Pb6WO6(BO3)2 (Cmcm): theory against experiment

Density: lab: 7.948 g/cm³ (calculated from crystal cell); 7.935 g/cm³ (calculated from X-ray cell, X-ray diffraction) | calculated: r2SCAN+rVV10 8.05 g/cm³